Crystal & Space group & System & Theory & Remark & Result \\
\hline
NbSi$_5$C$_3$Ge$_3$ & P3m1 & - & WC & - & average DOS within approximately ±0.4 eV of the Fermi level 0.290 states/eV per atom \\
CsCdP$_3$O$_6$ & R3 & - & DFT-PBEsol & - & CBM effective mass 0.89 m_0 \\
AgAu$_3$O$_2$ & R$\bar{3}$m & biaxially strained by +0.75% in the (0001) plane & DFT-PBEsol & - & hole effective mass (harmonic mean over directions) 0.299 m_0; strain-induced change in total energy 0.334 meV/atom; average in-plane stress (σ$_{xx}$ + σ$_{yy}$)/2 (tensile > 0) 0.424 GPa \\
LaYB$_6$C$_6$ & R3m & biaxially strained by +1% in the (0001) plane & DFT-PBEsol & - & strain along the (0001) plane normal -1.044 % \\
Ge$_2$V$_2$Te$_5$ & P3m1 & - & rVV10 & - & density ρ 5.922 g/cm^3; mean nearest-neighbor separation 2.808 Å; lattice constant a 4.054 Å; c-axis lattice parameter 34.87 Å \\
Re$_2$SSe$_3$ & - & two-dimensional (2D) nanosheet & DFT-PBEsol & doubtful & workfunction 4.16 eV \\
Ba$_3$Al$_2$Sn$_2$ & Immm & biaxially strained by +0.8% in the (001) plane & DFT-PBEsol & - & average DOS within approximately ±0.2 eV of the Fermi level 0.385 states/eV per atom; strain-induced change in total energy 0.872 meV/atom; average in-plane stress (σ$_{xx}$ + σ$_{yy}$)/2 (tensile > 0) 0.566 GPa \\
Mg$_2$GeSiN$_4$ & Pc & - & HSE06@PBE & - & calculated minimum vertical band gap 5.032 eV \\
alpha-Si$_3$N$_4$ & - & biaxially strained by +1% in the (0001) plane, cell otherwise fixed & GFN1-xTB (tight binding) & - & hole effective mass (harmonic mean over directions) 2.428 m_0 \\
Y$_2$InGaO$_6$ & P$\bar{6}$m2 & - & SevenNet-0 (machine-learned potential) & - & min. optical phonon freq. at Γ (imag. as negative) 65.79 1/cm \\
Tl$_3$I$_2$Br & P$\bar{6}$m2 & - & DFT (LDA) & - & calculated energy gap 1.36 eV \\
BaMgSe$_2$ & R$\bar{3}$m & - & GW (G0W0@PBEsol) & - & calculated minimum vertical band gap 2.943 eV \\